We ran transition-state theory on rev-vdW-DF2//r²SCAN+rVV10 on the reaction [C8H17O3P]H* + Ru(EtCp)2 → [C8H17O3P]Ru(EtCp)* + EtCpH (Ru(EtCp)2 = bis(ethylcyclopentadienyl)ruthenium) at a full inhibitor layer of octylphosphonic acid (bound by OctPO3H2 + OH* → PC8H18O3* + H2O; 4.1 per nm²), less one molecule per cell, on a-SiO2 with an OH site density of 4.1 sites/nm² (10 Pa gas pressure, 1.45 nm² cell) (remark: not checked against measurements; one patch of a glass that a learned potential made; the reference layer relaxed to a lower form; the separated products may be too high; the slab has a lower form; with estimated vibrations) and found that its Arrhenius activation energy of the gaseous product's desorption step, 250 °C is 1.44 eV and its base-10 logarithm of the product desorption rate constant in s⁻¹ at 250 °C is 6.6.
When tricarbonyl(trimethylenemethane)ruthenium adsorbed on a full inhibitor layer of (dimethylamino)trimethylsilane (bound by SiMe3(NMe2) + H* → SiC3H9* + C2H7N; 3.4 per nm²) on Si(100)(2×1) saturated with one OH/H pair per dimer (all OH on one side of the row) (A = 1.18 nm² per cell) is calculated with transition-state theory on optB88-vdW//r²SCAN+rVV10 (remark: not checked against measurements; with estimated vibrations), the log10 of the rate coefficient for molecular desorption in s⁻¹ at 150 °C is 12.4.
When the reaction Al(iBu)3 → Al(iBu)2* + iBu* (Al(iBu)3 = triisobutylaluminium) at a full inhibitor layer of aniline (bound by aniline → C6H6N* + ½ H2; 5.4 per nm²), less one molecule per cell, on bare Cu(111) (1.48 nm² cell) is calculated with r²SCAN+rVV10 (remark: not checked against measurements; a surface atom is drawn up, over an unknown barrier; from a constrained structure, not a true saddle), the TS energy relative to separated reactants is 1.91 eV, the activation barrier from the adsorbed state is 2.57 eV and the TS energy on the inhibited surface relative to that on the uninhibited surface, each at its best site is 3.56 eV.
We ran transition-state theory on r²SCAN+rVV10 on the reaction Ta(NtBu)(NMe2)3 → Ta(NtBu)(NMe2)2* + NMe2* (Ta(NtBu)(NMe2)3 = (tert-butylimido)tris(dimethylamido)tantalum) at a full inhibitor layer of butanethiol (bound by BuSH → C4H9S* + ½ H2; 5.9 per nm²) on clean (110) facet of Mo (10 Pa gas pressure, 1.54 nm² cell) (remark: not checked against measurements; from a constrained structure, not a true saddle; the final products' energy is unknown; with estimated vibrations) and found that its log₁₀ of the net reaction rate per surface site (s⁻¹) at 150 °C, side reactions ignored is -95.7, its log₁₀ of the net reaction rate per surface site (s⁻¹) at 250 °C, side reactions ignored is -78.6 and its log₁₀ of the net reaction rate per surface site (s⁻¹) at 350 °C, side reactions ignored is -67.0.
We ran transition-state theory on r²SCAN+rVV10 on the reaction Hf(NMe2)4 → C8H23HfN4* + H* (by C-H scission; Hf(NMe2)4 = tetrakis(dimethylamido)hafnium) at a full inhibitor layer of (dimethylamino)trimethylsilane (bound by SiMe3(NMe2) → SiC5H14N* + ½ H2; 2.2 per nm²), less one molecule per cell, on clean (10-10) facet of Ru (10 Pa gas pressure, 0.92 nm² cell) (remark: not checked against measurements; crowded by its periodic images; its electronic state is in doubt; r2SCAN+rVV10's magnetism here may be an artefact; with estimated vibrations) and found that its activation energy for reaction out of the adsorbed state from the Arrhenius equation at 250 °C is 0.29 eV, its base-10 logarithm of the Arrhenius A factor for reaction from the adsorbed precursor state in s⁻¹ at 250 °C is 8.4 and its decadic logarithm of the rate coefficient in s⁻¹ for reaction out of the adsorbed state at 250 °C is 5.6.
When the reaction MoO2(acac)2 → C10H13MoO6* + H* (by C-H scission; MoO2(acac)2 = bis(acetylacetonato)dioxomolybdenum) at a full inhibitor layer of aniline (bound by aniline → C6H6N* + ½ H2; 2.7 per nm²) on clean (110) facet of W (A = 1.48 nm² per cell) is calculated with rev-vdW-DF2//r²SCAN+rVV10 (remark: not checked against measurements; a product has no bond to the surface, and might desorb), the ΔE, separated reactants → adsorbed products is -1.04 eV.
We ran r²SCAN+rVV10 on the reaction Mo(CO)6 → Mo(CO)5* + CO* at a full inhibitor layer of butanoic acid (bound by nPrCOOH → C4H7O2* + ½ H2; 5.6 per nm²) on bare TiN(100) (1.78 nm² cell) (remark: not checked against measurements; from a constrained structure, not a true saddle; its electronic state is in doubt) and found that its TS energy relative to separated reactants is 4.12 eV, its activation barrier from the adsorbed state is 4.60 eV and its TS energy on the inhibited surface relative to that on the uninhibited surface, each at its best site is 5.21 eV.
We ran ωB97M-V//r²SCAN+rVV10 on the reaction Ru(tmm)(CO)3 → Ru(tmm)(CO)2* + CO (Ru(tmm)(CO)3 = tricarbonyl(trimethylenemethane)ruthenium) at a full inhibitor layer of aniline (bound by aniline → aniline*; 0.9 per nm²) on F-terminated amorphous Al2O3 (7.2 F nm⁻²) (A = 1.11 nm² per cell) (remark: not checked against measurements; one patch of a glass that a learned potential made; the slab has a lower form) and found that its ΔE, separated reactants → adsorbed products is 0.63 eV and its reaction energy from the separated reactants to the separated products is 0.87 eV.
We ran transition-state theory on r²SCAN+rVV10 on the reaction Mo(CO)3(cht·H)* + H2 → MoH(CO)3* + cht·H2 on amorphous TiO2 with 4.1 OH per nm², carrying the product of O-H* + Mo(cht)(CO)3 → O-Mo(CO)3(cht·H)* (1.46 nm² cell, gas at 10 Pa) (remark: not checked against measurements; one patch of a glass that a learned potential made; with estimated vibrations) and found that its log₁₀ of the net reaction rate per surface site (s⁻¹) at 150 °C, side reactions ignored is -9.9, its log₁₀ of the net reaction rate per surface site (s⁻¹) at 250 °C, side reactions ignored is -7.5, its log₁₀ of the net reaction rate per surface site (s⁻¹) at 350 °C, side reactions ignored is -5.9 and its log₁₀ of the net reaction rate per surface site (s⁻¹) at 450 °C, side reactions ignored is -4.7.
When the reaction OctPO3H2 → C8H18O3P* + H* (by O-H scission; OctPO3H2 = octylphosphonic acid) on a-HfO2 with an OH site density of 6.7 sites/nm² (10 Pa gas pressure, 2.39 nm² cell) is calculated with transition-state theory on HSE06-D3(BJ)//r²SCAN+rVV10 (remark: r2SCAN+rVV10 missed its lab check on sticking probabilities; a lower path may exist; one patch of a glass that a learned potential made; the product can fall back, so it assumes a further step that takes 1 s; with estimated vibrations), the log₁₀ of the net reaction rate per surface site (s⁻¹) at 150 °C, side reactions ignored is 4.2, the log₁₀ of the net reaction rate per surface site (s⁻¹) at 250 °C, side reactions ignored is 3.9, the log₁₀ of the net reaction rate per surface site (s⁻¹) at 350 °C, side reactions ignored is 3.3 and the log₁₀ of the net reaction rate per surface site (s⁻¹) at 450 °C, side reactions ignored is 2.0.
We ran transition-state theory on rev-vdW-DF2//r²SCAN+rVV10 on the reaction [C4H9S]* + Ru(tmm)(CO)3 → [C4H9S]Ru(tmm)(CO)2* + CO (Ru(tmm)(CO)3 = tricarbonyl(trimethylenemethane)ruthenium) at a full inhibitor layer of butanethiol (bound by BuSH + OH* → C4H9S* + H2O; 5.7 per nm²), less one molecule per cell, on OH-terminated wz-CoO(0001), 5.7 bridge-bonded OH per nm², a model for cobalt's native oxide (10 Pa gas pressure, 1.40 nm² cell) (remark: not checked against measurements; from a constrained structure, not a true saddle; the final products' energy is unknown; this method nearly closes the oxide's gap; with estimated vibrations) and found that its log₁₀ of the net reaction rate per surface site (s⁻¹) at 150 °C, side reactions ignored is -49.9, its log₁₀ of the net reaction rate per surface site (s⁻¹) at 250 °C, side reactions ignored is -40.5 and its log₁₀ of the net reaction rate per surface site (s⁻¹) at 350 °C, side reactions ignored is -34.1.
We ran transition-state theory on optB88-vdW//r²SCAN+rVV10 on the reaction Hf(NMe2)4 → C8H23HfN4* + H* (by C-H scission; Hf(NMe2)4 = tetrakis(dimethylamido)hafnium) at a full inhibitor layer of butanethiol (bound by BuSH → C4H9S* + H*; 3.6 per nm²), less one molecule per cell, on bare CoSi2(111) slab with a Si-Co-Si top trilayer (10 Pa gas pressure, 1.10 nm² cell) (remark: not checked against measurements; with estimated vibrations) and found that its activation energy for reaction out of the adsorbed state from the Arrhenius equation at 250 °C is 1.52 eV, its decadic logarithm of the rate coefficient in s⁻¹ for reaction out of the adsorbed state at 250 °C is -8.1 and its log10 of the reactive sticking coefficient at 250 °C is -15.0.